DFT results

HSE06 on r2SCAN geometries run on InGaZnO₄ (amorphous, quench rate = 270 K/ps), O atom (bonded to 1 In and 3 Zn; 3.10 Å from the defect) at an O vacancy (charge +2; the missing O was bonded to 1 In, 1 Ga and 1 Zn; nearest metals In at 2.6 Å, Zn at 2.7 Å, Zn at 2.8 Å, Ga at 2.9 Å and In at 3.1 Å) (remark: such values missed their lab check; a learned potential made the glass; includes a lasting rearrangement of the glass) finished: quadrupole coupling C_Q of ¹⁷O = -2.56 MHz